We ran r²SCAN on SnCdAg₂Se₂S₂ (space group C2) and found that its phonon-induced slope of E_g(T) at 300 K without thermal expansion is 0.18 meV/K, its zero-point vibrational correction to the bandgap without lattice expansion is -39 meV and its electron-phonon renormalization of the band gap at 300 K (fixed lattice) is 30 meV. We ran r²SCAN on zircon-type lutetium orthovanadate and found that its phonon-induced slope of E_g(T) at 300 K without thermal expansion is -0.69 meV/K, its zero-point vibrational correction to the bandgap without lattice expansion is -463 meV and its electron-phonon renormalization of the band gap at 300 K (fixed lattice) is -585 meV. When ScAl7N8 (space group Cm) is calculated with r²SCAN, the dE_g/dT due to thermal expansion at 300 K is -0.08 meV/K, the implicit (lattice dilation) part of the zero-point bandgap correction is -65 meV and the ΔE_g(300 K) from thermal expansion (incl. zero-point) is -74 meV. When β-yttrium trifluoride is calculated with r²SCAN, the dE_g/dT due to thermal expansion at 300 K is -0.34 meV/K, the implicit (lattice dilation) part of the zero-point bandgap correction is -61 meV and the ΔE_g(300 K) from thermal expansion (incl. zero-point) is -142 meV. We ran r²SCAN on GaIn₃N₄ (space group Cm) and found that its dE_g/dT due to thermal expansion at 300 K is -0.04 meV/K, its implicit (lattice dilation) part of the zero-point bandgap correction is -23 meV and its ΔE_g(300 K) from thermal expansion (incl. zero-point) is -28 meV. We ran r²SCAN on MoCa₃O₆ (space group R3̄) and found that its dE_g/dT due to thermal expansion at 300 K is -0.06 meV/K, its implicit (lattice dilation) part of the zero-point bandgap correction is -16 meV and its ΔE_g(300 K) from thermal expansion (incl. zero-point) is -26 meV. We ran r²SCAN on 3C-silicon carbide (space group F4̄3m) and found that its dE_g/dT due to thermal expansion at 300 K is 0.00 meV/K, its implicit (lattice dilation) part of the zero-point bandgap correction is 5 meV and its ΔE_g(300 K) from thermal expansion (incl. zero-point) is 6 meV. We ran r²SCAN on clinopyroxene zinc metasilicate and found that its slope of E_g(T) at T = 300 K is -0.94 meV/K, its zero-point renormalization of the band gap is -583 meV, its band gap renormalization at 300 K is -744 meV, its change in band gap from 0 to 300 K is -161 meV and its mean optical dielectric constant is 3.10.